[r2SCAN+D3(BJ)-ATM] (010) Cd₅S₃SeTe surface in Imm2, 4.3 Å film (remark: doubtful: it includes the strain energy of another functional's geometry): E_surf = 0.41 J/m^2
[r2SCAN+D3(BJ)] Cd2HgSe2Te in P3m1, (11-20) surface, 8.8 Å film: E_surf = 0.36 J/m^2
[SCAN+rVV10] (100) Zr₂Rh₂Ag surface in P4/mbm, 11.2 Å film (remark: doubtful: it includes the strain energy of another functional's geometry): E_surf = 2.17 J/m^2
[r2SCAN+SOC] (001) NbPtGe surface in Pnma, 3.7 Å film (remark: doubtful: it includes the strain energy of another functional's geometry): E_surf = 1.68 J/m^2
[PBEsol] (100) FeIr₂Rh surface in I4̄m2, 5.6 Å film: E_surf = 3.10 J/m^2
[HSE06] (100) V₅Pd surface in C2/m, 17.7 Å film (remark: doubtful: it includes the strain energy of another functional's geometry): E_surf = 2.97 J/m^2
[optB88-vdW] (0001) La₂Pd₆P surface in R3̄m, 17.0 Å film (remark: doubtful: it includes the strain energy of another functional's geometry): E_surf = 1.22 J/m^2
[r2SCAN+SOC] Ba2Cu4Zn5 in C2/m, (100) surface, 15.3 Å film (remark: doubtful: it includes the strain energy of another functional's geometry): E_surf = 1.00 J/m^2
[PBEsol] (100) LaRhNiSnAs surface in P4/nmm, 4.3 Å film: E_surf = 1.10 J/m^2
[rev-vdW-DF2] (100) PtIn₅ surface in I4/mcm, 3.5 Å film (remark: doubtful: it includes the strain energy of another functional's geometry): E_surf = 0.69 J/m^2
[PBEsol] (112̄0) Nb₄B₂SnGe surface in P6̄m2, 8.2 Å film: E_surf = 2.65 J/m^2
[PBEsol] FeCuO3 in R-3, (0001) surface, 9.1 Å film (remark: not the ground state): E_surf = 0.53 J/m^2
[HSE06] (100) Hf₂Au₃ surface in P4/nmm, 5.3 Å film (remark: doubtful: it includes the strain energy of another functional's geometry): E_surf = 2.03 J/m^2
[HSE06] NaNiO2 in Pmmn, (010) surface, 4.5 Å film (remark: doubtful: it includes the strain energy of another functional's geometry): E_surf = 0.32 J/m^2
[r²SCAN] (101) Ca₅Au₄Ge surface in P4/mmm, 10.4 Å film: E_surf = 0.93 J/m^2
[HSE12] (101̄0) Sr₆ZnBi₂ surface in P6̄2m, 15.3 Å film (remark: doubtful: it includes the strain energy of another functional's geometry): E_surf = 0.38 J/m^2
[HSE06] (110) Nowotny–Juza LiZnAs surface, 8.3 Å film: E_surf = 0.54 J/m^2
[HISS] (100) CaIrB surface in C2/m, 10.5 Å film (remark: doubtful: it includes the strain energy of another functional's geometry): E_surf = 1.98 J/m^2
[optPBE-vdW] Au8AgIn2 in Immm, (001) surface, 17.7 Å film (remark: doubtful: it includes the strain energy of another functional's geometry): E_surf = 0.80 J/m^2
[LDA] (101̄0) Mn₅Rh surface in P6̄2m, 11.3 Å film (remark: doubtful: it includes the strain energy of another functional's geometry): E_surf = 3.79 J/m^2
[MS-B86bl] MgNiSi in Pnma, (010) surface, 11.9 Å film (remark: doubtful: it includes the strain energy of another functional's geometry): E_surf = 1.46 J/m^2
[PET-OMAD-S (machine-learned potential)] (100) YB₂C surface in Pbam, 13.4 Å film: E_surf = 2.51 J/m^2
[PET-OMAD-S (machine-learned potential)] (010) Ti₂VN₃ surface in P2₁/m, 8.8 Å film: E_surf = 2.68 J/m^2
[r²SCAN] (112̄0) KCaSbI₆ surface in P312, 15.7 Å film: E_surf = 0.17 J/m^2
[PET-OMat-S (machine-learned potential)] (010) ScHf₃Pt₂ surface in Pmc2₁, 8.1 Å film: E_surf = 1.71 J/m^2
[PBEsol] (100) Ag₂Cu₇ surface in C2/m, 10.4 Å film: E_surf = 1.53 J/m^2
[r²SCAN] Sc3Hf2N4 in C2/m, (001) surface, 13.4 Å film: E_surf = 2.14 J/m^2
[SOGGA] YGe2NbO6 in Amm2, (010) surface, 12.4 Å film (remark: doubtful: it includes the strain energy of another functional's geometry): E_surf = 0.58 J/m^2
[r²SCAN] Y5Sc4In4 in I4/m, (101) surface, 4.4 Å film: E_surf = 1.28 J/m^2
[LDA] In3Ga2As3Sb2 in Imm2, (100) surface, 8.6 Å film (remark: doubtful: it includes the strain energy of another functional's geometry): E_surf = 0.56 J/m^2
[PET-OMAD-S (machine-learned potential)] (110) CaPtZn₃ surface in Cmcm, 5.1 Å film: E_surf = 0.91 J/m^2
[HSE06] (010) Sc₃AsTe surface in P2₁/m, 5.9 Å film (remark: doubtful: it includes the strain energy of another functional's geometry): E_surf = 1.20 J/m^2